| Formula | Case | Functional | Remark | Ground-state IAO charge of Si [e] |
|---|---|---|---|---|
| (001) silicon with HfO2 over a nitrogen-containing SiO2 interlayer | Si atom (bonded to 1 F at 1.60 Å, 1 O at 1.64 Å and 2 Si at 2.35 Å; bonded to the added F; 0.5 Å into the Si from the Si/SiO2 interface at the channel's lower face) at a Si dangling bond (backed by two Si and one O) with added F (charge 0; 0.2 Å into the amorphous SiO2 from the Si/SiO2 interface at the channel's lower face) in a stack | HSE06 | one small model of the interface | 1.15 |
| SiO2 layer on the (110) surface of silicon | Si atom (bonded to 4 Si at 2.37 to 2.54 Å; 1.4 Å from the defect's centre; 0.3 Å into the Si from the interface) at an O vacancy (charge 0; 0.9 Å into the amorphous SiO2 from the interface) in a stack | HSE06 | one small model of the interface | -0.13 |
| (11-20) 4H-SiC with a nitrided SiO2 dielectric | Si atom (bonded to 1 H at 1.43 Å and 3 O at 1.61 to 1.63 Å; bonded to the added H; 1.5 Å into the amorphous SiO2 from the interface) at interstitial H (charge -1; 2.4 Å into the amorphous SiO2 from the interface) in a stack | HSE06 | one small model of the interface | 1.61 |